Q: What does r2SCAN meta-GGA give for Hg3Th (Fm-3m)?
A: The net magnetic moment μ is 0.00 μB/atom.

Q: What does HSE06 hybrid DFT give for InYCs2H6 (Fm-3m)?
A: The net magnetic moment μ is 0.00 μB/atom.

Q: What does r2SCAN+D4 give for BiAcTe (P4/nmm)?
A: The net magnetic moment μ is 0.00 μB/atom.

Q: What does r2SCAN meta-GGA give for AuPt2Mg3H3 (Pmmm)?
A: The net magnetic moment μ is 0.00 μB/atom.

Task: estimate the r2SCAN meta-GGA result for CuK3Si4 (Ama2).
Answer: net magnetic moment μ 0.00 μB/atom

Q: What does r2SCAN+rVV10 give for B2 KBr?
A: The net magnetic moment μ is 0.00 μB/atom.

Q: What does r2SCAN+rVV10 give for RhInNa2F8 (P-1)?
A: The net magnetic moment μ is 0.00 μB/atom.

Task: estimate the r2SCAN+rVV10 result for BaHgTe2 (I41/amd).
Answer: net magnetic moment μ 0.00 μB/atom

Task: estimate the r2SCAN+rVV10 result for PtCdSn (F-43m).
Answer: net magnetic moment μ 0.00 μB/atom

Q: What does HSE06+D3 give for CuYTe2 (P2/m)?
A: The net magnetic moment μ is 0.00 μB/atom.

Task: estimate the r2SCAN+D4 result for RhPS4 (C2/m).
Answer: net magnetic moment μ 0.00 μB/atom

Task: estimate the r2SCAN meta-GGA result for ScLuSe2 (P4/mmm).
Answer: net magnetic moment μ 0.00 μB/atom

In experiments on Pt3V (Pm-3m), the saturation moment per atom is 0.0253 μB (Cu3Au type, atomically ordered).
Task: estimate the r2SCAN meta-GGA result for Pt3V (Pm-3m).
Answer: net magnetic moment μ 0.34 μB/atom

Q: What does r2SCAN meta-GGA give for RuCo2Hf3 (P-3m1)?
A: The net magnetic moment μ is 0.34 μB/atom.

Task: estimate the r2SCAN+D4 result for LiBiSe2 (Fdd2).
Answer: net magnetic moment μ 0.00 μB/atom

Task: estimate the r2SCAN meta-GGA result for InMnCo2 (Fm-3m) (remark: the magnetic order is undecided).
Answer: net magnetic moment μ 0.00 μB/atom

Q: What does r2SCAN meta-GGA give for LiBH4 (Pnma)?
A: The net magnetic moment μ is 0.00 μB/atom.

Q: What does r2SCAN meta-GGA give for AuCu3-type Sn3Y (Pm-3m)?
A: The net magnetic moment μ is 0.00 μB/atom.

Task: estimate the r2SCAN+rVV10 result for NaBeF3 (Cc).
Answer: net magnetic moment μ 0.00 μB/atom

Q: What does r2SCAN meta-GGA give for Li7BaZn2 (R3m)?
A: The net magnetic moment μ is 0.00 μB/atom.

Q: What does r2SCAN meta-GGA give for PaPS (Pca21)?
A: The net magnetic moment μ is 0.00 μB/atom.

Q: What does r2SCAN meta-GGA give for Sn5Hg (P6/mmm)?
A: The net magnetic moment μ is 0.00 μB/atom.

Q: What does r2SCAN meta-GGA give for WNbInO6 (Imma)?
A: The net magnetic moment μ is 0.00 μB/atom.

Task: estimate the r2SCAN meta-GGA result for KGeF3 (Pnma).
Answer: net magnetic moment μ 0.00 μB/atom

Q: What does r2SCAN meta-GGA give for KIO3 (I23)?
A: The net magnetic moment μ is 0.00 μB/atom.

Task: estimate the HSE06 hybrid DFT result for NaSbS2 (P4122).
Answer: net magnetic moment μ 0.00 μB/atom

Q: What does r2SCAN+rVV10 give for Tl2Se (P31m)?
A: The net magnetic moment μ is 0.00 μB/atom.

Q: What does HSE06+D3 give for KPS2 (Pnma)?
A: The net magnetic moment μ is 0.00 μB/atom.

Task: estimate the r2SCAN meta-GGA result for Zn3CuNb2 (R-3m).
Answer: net magnetic moment μ 0.00 μB/atom

Task: estimate the r2SCAN meta-GGA result for RbTiO4B (P3).
Answer: net magnetic moment μ 0.00 μB/atom

Q: What does r2SCAN+rVV10 give for PrPdSb2 (P4/nmm) (remark: 4f moments left out)?
A: The net magnetic moment μ is 0.00 μB/atom.

Task: estimate the r2SCAN meta-GGA result for Zn2Cu2PdCa (Amm2).
Answer: net magnetic moment μ 0.00 μB/atom